DFT results

formula; symmetry; system; theory; remark; result
reaction Cu(P(CH3)3)* → Cu* + P(CH3)3* on Al-terminated θ-CuAl2(001) precovered with 10.9 Al per nm²; -; slab area 1.46 × 10⁻¹⁴ cm² per cell; harmonic transition-state theory on r2SCAN+rVV10//rev-vdW-DF2; the same calculation in rev-vdW-DF2 missed its lab check on clean surfaces' barriers; "log10 of the forward rate constant in s⁻¹ at 200 °C 4.9; log10 of the forward rate constant in s⁻¹ at 300 °C 6.3; log10 of the forward rate constant in s⁻¹ at 400 °C 7.3; log10 kb (s⁻¹ per site, unit coverages) at 300 °C 5.6"
monoclinic (P21/c) Hf0.5Zr0.5O2 with Ga on 6.25% of the cation sites and compensating vacancies on 1.56% of the O sites; -; clamped to the polar phase's (001) plane at -2% biaxial strain, in its own lowest orientation, one quasi-random Hf15Zr15Ga2O63 cell; DFT-LDA; not checked against measurements; "shortest pseudocubic lattice parameter 4.886 angstrom; bpc (apc ≤ bpc ≤ cpc) 5.082 angstrom; long-axis lattice parameter of the pseudocubic cell 5.303 angstrom"
F adsorbed on clean NiAl(110), coverage 17.3 nm⁻²; -; periodic surface cell, 0.92 nm² in area; rev-vdW-DF2//r2SCAN+rVV10; "a rebuilt layer, which a real surface needn't reach; r2SCAN+rVV10 missed its lab check on level shifts"; "work function 5.52 eV; ΔΦ relative to the unmodified surface 0.64 eV"
Ta; Im-3m; substrate-free layer, 2.98 nm thick, parallel to the (100) plane, number of atomic layers: 18, T: 300 K, transport axis: [001]; r²SCAN; not checked against measurements; "ballistic electrical conductance per unit width with a rigid -0.2 eV shift of the Fermi level 61.7 G₀/nm; ballistic electrical conductance per unit width with a rigid -0.1 eV shift of the Fermi level 56.8 G₀/nm; ballistic electrical conductance per unit width with a rigid +0.1 eV shift of the Fermi level 47.6 G₀/nm; ballistic electrical conductance per unit width with a rigid +0.2 eV shift of the Fermi level 43.8 G₀/nm"
non-crystalline HfO2 with 6.7 surface OH groups per square nanometer; -; reaction O-H* + BCl3 → O-BCl2* + HCl, 10 Pa gas pressure, 1.19 nm² cell; transition-state theory on r2SCAN+rVV10; "this method missed its lab check on sticking probabilities; includes a surface proton's move; one patch of a glass that a learned potential made; the adsorbed product is no minimum; the products lie above the transition state; the saddle covers only an earlier part of the step; with estimated vibrations"; "log10 of the net rate per site in s⁻¹ at 150 °C, for this reaction in the absence of competing ones 3.0; log10 of the net rate per site in s⁻¹ at 250 °C, for this reaction in the absence of competing ones 4.3; log10 of the net rate per site in s⁻¹ at 350 °C, for this reaction in the absence of competing ones 4.3; log10 of the net rate per site in s⁻¹ at 450 °C, for this reaction in the absence of competing ones 4.3"
AlN; F-43m; C_N at the (111) intrinsic stacking fault, in the q = -1 charge state; HSE06 on r2SCAN geometries (VASP); "not checked against measurements; uncertain by about 0.02 eV from the potential step across the fault"; "dopant segregation energy at the site closest to the fault plane, taken from the side of the polar fault with the lower dopant energy, negative values meaning segregation is favored 0.248 eV; minimum segregation energy over sites near the planar fault, for the side of the polar fault on which the defect has the lower energy, negative if bound to the fault 0.001 eV"
an O vacancy in amorphous In-Ga oxide (In:Ga = 1:5); -; 180-atom sample no. 8; HSE06 + transition-state theory with r2SCAN prefactors; "a learned potential made the glass; not checked against measurements"; "Ea from an Arrhenius fit of the defect diffusivity over 100–400 °C, charge state +2 1.49 eV; base-10 logarithm of the diffusivity prefactor D0 in cm²/s in the +2 charge state, 100–400 °C -1.4"
4H-SiC; -; Sc_C defect, 4H phase, off-center Sc_C(h) in the +1 charge state, akin to a vacancy-interstitial complex; GGA-PBEsol; from a small supercell, whose images affect the defect strongly; "Sc self-force constant along the softest principal axis 20.3 eV/Å²; intermediate principal on-site spring constant k_mid of scandium 28.2 eV/Å²; on-site force constant of Sc along the stiffest direction 31.4 eV/Å²"
borosilicate glass with an atomic ratio B:Si = 4:15 (modeled as Si30B8O72); -; reaction B-O + H2O → B-OH + H-O of one molecule with one B-O bond, at a representative 1.36 Å B–O bond, attacked B coordinated by 3 O, leaving O by 1 B and 1 Si, B–O–Si angle 150°; rev-vdW-DF2 on r2SCAN+rVV10 geometries; "the same calculation in r2SCAN+rVV10 missed its lab check on reaction energies; the glass is a bond-switching model"; reaction energy ΔE referenced to the isolated molecule and the bare glass, negative if favorable -0.27 eV
Ru(0001) with 1 ML of H in fcc sites; -; "N atom (in C6H18N3Sn; bonded to 2 C and Sn; one of 2 alike) of reacted Sn(NMe2)4 (split into C6H18N3Sn (on Ru) and C2H7N (with H from the slab, with no bond to the surface)), at a coverage of 0.99/nm²"; r2SCAN ΔSCF on r2SCAN+rVV10 geometries; "not checked against measurements; other products may be lower"; initial-state term of the N 1s BE shift against N bonded to 2 C and Sn in tetrakis(dimethylamido)tin(IV) vapour, after addition of the work function of the surface without the adsorbate 0.64 eV
Hf(NMe2)4 adsorbed on Ir(111), with a quarter layer of O in fcc hollows (2×2); -; molecularly adsorbed at 0.98 per nm²; vdW-DF2; not checked against measurements; ΔE_ads (negative means binding) -2.13 eV
bare Pt(111); -; inhibitor layer of ethanol (bound by EtOH → C2H5O* + ½ H2), 1.67 nm² cell; RPBE//r2SCAN+rVV10; r2SCAN+rVV10 missed its lab check on layers' densities and losses; "reaction energy per newly adsorbed molecule as the surface density rises from 3.6 to 4.2 molecules/nm² 1.08 eV; reaction energy per newly adsorbed molecule as the surface density rises from 4.2 to 4.8 molecules/nm² 1.49 eV"
AlMe2(OiPr) adsorbed on bare Si0.5Ge0.5(100), with buckled dimers (p(2×2)); -; molecularly adsorbed at 0.82 per nm²; RPBE-D3//r2SCAN+rVV10; "the same calculation in r2SCAN+rVV10 missed its lab check; one random arrangement of the alloy; counts from the monomer, though the vapour can be largely dimers; at best metastable, as a reacted form is lower in r2SCAN+rVV10"; ΔE_ads (negative means binding) -2.00 eV
hydrogenated a-SiCN containing 21 atom % H (Si46N32C26H28 supercell); -; reaction Si-N + H2O → Si-OH + H-N of one molecule with one Si-N bond, at one 1.81 Å bond picked as typical, with the attacked Si bonded to 3 N and 1 C, and the leaving N to 3 Si at angles of 113° and 121° to the bond, with the molecule beside it, before it reacts; r2SCAN+rVV10; "the glass is a bond-switching model; other bonds change too"; "Si–N distance (attacked atom to leaving atom) 1.80 angstrom; r(Si_attacked–O_molecule) 4.96 angstrom; interatomic distance between the reacting molecule's O and the migrating H 0.99 angstrom; interatomic distance between the departing N and the migrating H 3.61 angstrom"
amorphous 4:2:3 indium-gallium-zinc oxide; -; "O atom (bonded to 2 Ga and 1 Zn; 3.86 Å from the defect) at interstitial H (charge -1; as a hydroxyl; nearest metals Zn at 2.4 Å, Ga at 2.5 Å, Zn at 3.0 Å, In at 3.2 Å and Ga at 3.3 Å)"; HSE06 on r2SCAN geometries; "such values missed their lab check; a learned potential made the glass; it may ionize in a larger cell; metals trap two of the electrons, and in HSE06 such forms are almost never as stable as charge +1; includes a lasting rearrangement of the glass"; C_Q (e²qQ/h) of ¹⁷O 6.00 MHz
the gas-phase reaction Fe(CO)4(thf) → Fe(CO)4 + THF; -; thf: tetrahydrofuran; ωB97M(2)//PBE0-D3(BJ); "this method missed its lab check; far from the other functionals; a ground state's spin is unsure"; BDE at 298 K 143.4 kJ mol⁻¹
gas-phase EI fragmentation pathway COCl2 + e⁻ → CCl2 + O⁺ + 2e⁻; -; -; r2SCAN-D4//ωB97X-D3(BJ); not checked against measurements; reaction threshold energy from thermochemistry at 0 K 21.01 eV
gas-phase dissociation GeCl3(NEtMe) → GeCl3 + NEtMe; -; -; PBE0-D3(BJ)//ωB97X-D3(BJ); not checked against measurements; D_0 2.89 eV
Si3Ge (P-4m2) with B on 3.12% of the Ge sites (3.8×10²⁰ cm⁻³); -; ordered alloy, periodic array of neutral dopants, at the undoped r2SCAN lattice; r²SCAN; not checked against measurements; "direction-averaged linear strain of the lattice at zero stress -0.262 %; relative change in lattice parameter c on relaxing the cell -0.251 %; lattice strain perpendicular to the c axis upon cell relaxation -0.267 %; relative change in lattice parameter per unit dopant concentration -6.94 Å3; calculated energy gap change attributable purely to doping-induced lattice strain -0.018 eV"
amorphous 1:1:2 indium-gallium-zinc oxide; -; "H atom (of a hydroxyl; nearest O at 0.967 and 2.74 Å; its O has Zn at 1.94 Å (which has 4 O), Zn at 2.14 Å (5 O), Zn at 2.16 Å (4 O)) at interstitial H (charge +1; as a hydroxyl; nearest metals Zn at 2.5 Å, Zn at 2.6 Å, Zn at 2.6 Å, Zn at 2.9 Å and Zn at 3.0 Å)"; HSE06 on r2SCAN geometries; "such values missed their lab check, which had only other elements; a learned potential made the glass; includes a lasting rearrangement of the glass"; "C_Q(²H) 0.301 MHz; quadrupolar asymmetry 0.03"
α-cristobalite SiO2 (101) with silanol number αOH = 4.9 nm⁻² (single silanols); -; "Hf atom (in Cl3H2HfO3Si; bonded to O and 3 Cl, and to O of the surface) of the adsorbed product of the step Si-O-H* + HfCl4 → Si-O-HfCl3* + HCl (earlier: SiCl4 binds at O-H and loses Cl as HCl, then H2O replaces the grafted group's Cl with OH, releasing HCl (three times)), at a coverage of 0.61/nm²"; PBEsol ΔSCF on r2SCAN+rVV10 geometries; "not checked against measurements; the product may have lower forms; less sure for a transition metal in a compound"; Hf 4f7/2 chemical shift referenced to the hafnium atom bonded to 4 Cl in the free HfCl4 molecule -1.26 eV
In-Ga-O in the amorphous phase (In:Ga at. ratio 2:1); -; "In atom (with a share of the trapped electrons; neighbours O at 2.19, 2.30, 2.31, 2.38 and 2.53 Å; nearest metal In at 3.03 Å; 1.86 Å from the defect) at an O vacancy (charge 0; the missing O was bonded to 4 In; nearest metals In at 1.9 Å, In at 2.1 Å, In at 2.2 Å, In at 2.6 Å and In at 3.6 Å)"; r²SCAN; "a learned potential made the glass; it may ionize in a larger cell"; s-electron gain inside the atomic sphere vs. the same atom with no defect 0.16
bare TiN(100); -; "MoO2Br2 adsorbed on a full inhibitor layer of acetic acid (bound by AcOH → C2H3O2* + ½ H2; 5.6 per nm²), 1.78 nm² cell"; transition-state theory on rev-vdW-DF2//r2SCAN+rVV10; "not checked against measurements; the adsorbed precursor is ionized, so this holds only at about one per cell; with estimated vibrations"; log10(k_des/s⁻¹) for molecular desorption at 250 °C 12.1
gaseous ZrCl4(CO); -; name: carbonyltetrachlorozirconium; ωB97X-D3(BJ); -; "Zr partial atomic charge (Hirshfeld) 0.57 e; Hirshfeld charge on each Cl atom -0.17 e; total Hirshfeld charge of the carbon monoxide ligand 0.13 e"
an isolated pair of neutral Mn and La atoms; -; lowest electronic state found; scalar-relativistic r2SCAN; -; "excitation energy from the lowest to the next electron configuration found at 0.3 Å 0.77 eV; excitation energy from the lowest to the next electron configuration found at 0.4 Å 0.99 eV; excitation energy from the lowest to the next electron configuration found at 0.45 Å 0.62 eV; excitation energy from the lowest to the next electron configuration found at 0.5 Å 0.91 eV; excitation energy from the lowest to the next electron configuration found at 0.6 Å 0.76 eV; excitation energy from the lowest to the next electron configuration found at 1.4 Å 0.92 eV"
Co-decorated Σ5 (210)[001] symmetric tilt GB in face-centred cubic Cu; -; occupying Cu lattice sites, 3.5 solutes per nm²; DFT-LDA; the solute's site lies off the boundary plane; moment on the Co solute atom 1.32 μ_B
RhLi4H4; I4/m; relaxed using the r2SCAN functional; LAK; -; "ρ₀λ product along a (constant mean free path approximation) 26.5 ×10⁻¹⁶ Ω m²; ρλ along the c axis at constant λ 14.6 ×10⁻¹⁶ Ω m²; resistivity-mean free path product ρλ in the constant-λ approximation (from the orientationally averaged conductivity) 20.9 ×10⁻¹⁶ Ω m²"
wurtzite AlN alloyed with Li and Hf at 2.08% and 4.17% of the cation sites, respectively; -; zero pressure, one Al45Hf2LiN48 SQS, single-domain state; r2SCAN+rVV10; -; "e33^clamped-ion -0.44 C/m2; e33 − e33^(0), with e33^(0) the clamped-ion term 2.16 C/m2; clamped-ion C33 454 GPa"
gas-phase dissociative attachment (e + SiCl(NH2) → NH2 + SiCl⁻); -; -; CCSD(T)//ωB97X-D3(BJ); not checked against measurements; reaction threshold energy from thermochemistry at 0 K 3.26 eV
ZrHfO4; Pc; migration of the W interstitial, an ordered alloy, path: the lowest for long-range travel along one line, charge +2; HSE; "a rival form or path lies close; not checked against measurements"; "pressure derivative of the migration barrier, dE_m/dP -3.2 Å3; rate of change of the diffusion barrier with equibiaxial tensile strain in the (001) plane 213 meV/%; dE_m/dε (uniaxial stress ∥ [100], tensile ε > 0) 13 meV/%"
Pca2_1 HfO2:Zr (25% of cation sites) with the dopants placed in successive adjacent cation planes perpendicular to the polar phase's c axis; -; stress-free conditions, Hf24Zr8O64 computational cell, concerted polarization reversal of the whole cell via the tetragonal state; r2SCAN+rVV10; "this method missed its lab check; real films switch at far lower fields"; "forward intrinsic coercive field (maximum-slope estimate from the switching path) 17.2 MV/cm; intrinsic coercive field from the maximum slope of the switching path, backward 17.2 MV/cm"
amorphous In-Zn oxide (In:Zn = 2:1); -; "O atom (bonded to 1 In and 3 Zn; 2.62 Å from the defect) at an O vacancy holding one H (charge -1; as H on metal; the missing O was bonded to 3 In and 1 Zn; nearest metals Zn at 1.8 Å, In at 1.8 Å, In at 2.2 Å, Zn at 2.9 Å and In at 3.2 Å)"; r²SCAN; "such values missed their lab check; a learned potential made the glass; it may ionize in a larger cell; metals trap two of the electrons, and in HSE06 such forms are almost never as stable as charge +1; the sign means little, as η is near 1"; "C_Q (e²qQ/h) of ¹⁷O 2.00 MHz; quadrupolar asymmetry 0.99"